r2SCAN gives AsBaPt (P63/mmc) a resistivity at 300 K of a square wire 8 nm wide in r2SCAN of 60.7 μΩ cm.
r2SCAN predicts that In5La3Pt (P-62m) has a resistivity at 300 K of a square wire 8 nm wide in r2SCAN of 118.3 μΩ cm.
r2SCAN gives Ca2H6Rh (Fm-3m) a resistivity at 300 K of a square wire 8 nm wide in r2SCAN of 45.0 μΩ cm.
r2SCAN gives La4PtZn (Pmn21) a resistivity at 300 K of a square wire 8 nm wide in r2SCAN of 189.5 μΩ cm.
r2SCAN gives AlBBeTi2 (Amm2) a resistivity at 300 K of a square wire 8 nm wide in r2SCAN of 26.7 μΩ cm.
r2SCAN predicts that BBeHf (P-6m2) has a resistivity at 300 K of a square wire 8 nm wide in r2SCAN of 20.4 μΩ cm.
r2SCAN predicts that Al3Ca2Li (R-3m) has a resistivity at 300 K of a square wire 8 nm wide in r2SCAN of 27.8 μΩ cm.
r2SCAN predicts that LiMgPt2 (Fm-3m) has a resistivity at 300 K of a square wire 8 nm wide in r2SCAN of 14.3 μΩ cm.